{"formula": "orthorhombic Ca2SnTe3", "sg": "Immm, No. 71", "xc": "MS0", "calculated smallest direct gap [eV]": 1.137}
{"formula": "orthorhombic TiMo3", "sg": "Cmcm, No. 63", "case": "on the lattice of TiV3", "xc": "HSE06", "density of states within about 0.2 eV of the Fermi level [states/eV per atom]": 0.558}
{"formula": "trigonal LiTiTe2", "sg": "P-3m1, No. 164", "xc": "GAM", "remark": "without LO-TO splitting", "top optical phonon [cm⁻¹]": 236}
{"formula": "ZnCN2", "sg": "I-42d", "case": "-1% uniaxial strain along [110]", "xc": "PBEsol", "static permittivity": 6.9}
{"formula": "rhombohedral Mg2Cd3Se3Te2", "sg": "R3m, No. 160", "xc": "HSE06", "calculated band gap [eV]": 1.24}
{"formula": "trigonal Cu2ZrP2", "sg": "P-3m1, No. 164", "case": "+4.5% uniaxial strain along [0001]", "xc": "r2SCAN", "lattice constant a [Å]": 3.760, "lattice constant c [Å]": 6.435, "density [g/cm³]": 5.906, "mean distance to the nearest neighbour [Å]": 2.379, "shortest distance from P to its first shell of neighbours [Å]": 2.298, "longest distance from P to its first shell of neighbours [Å]": 2.704}
{"formula": "Ta2InC", "sg": "P63/mmc", "xc": "PBEsol", "density of states within about 0.2 eV of the Fermi level [states/eV per atom]": 0.398}
{"formula": "rhombohedral vanadium aluminum carbide", "sg": "R-3m, No. 166", "xc": "HSE06", "lowest optical phonon at the zone centre (negative if imaginary) [cm⁻¹]": 179.7}
{"formula": "rhombohedral Cd2Zn2S3Te", "sg": "R3m, No. 160", "case": "-2% biaxial strain in the (0001) plane", "xc": "MACE-MPA-0 (machine-learned potential)", "lowest optical phonon at the zone centre (negative if imaginary) [cm⁻¹]": 24.76}
{"formula": "cristobalite-type PNO", "sg": "I2_12_12_1, No. 24", "case": "-1.6% uniaxial strain along [100]", "xc": "r2SCAN+D4", "energy relative to the unstrained cell [meV/atom]": 0.996, "uniaxial stress, positive in tension [GPa]": -1.650}
{"formula": "rhombohedral magnesium zirconate", "sg": "R32, No. 155", "xc": "r2SCAN", "calculated smallest direct gap [eV]": 4.087}
{"formula": "In3GaSbAs3", "sg": "Amm2", "xc": "HSE06", "remark": "without LO-TO splitting", "top optical phonon [cm⁻¹]": 235}